1. Sr₃In₂Cl₈ in #12: r²SCAN+rVV10 EFG tensor eigenvalue Vzz for In -0.91 ×10²¹ V/m², quadrupole asymmetry parameter for indium 0.65, magnitude of e²qQ/h at the In site 17.0 MHz, In NQR frequency ν_NQR (highest line) 2.74 MHz